Simulation summary

r2SCAN meta-GGA predicts that Si3CO8 (P1) (remark: doubtful) has a hole mass (harmonic mean over directions) of 4.557 m_e.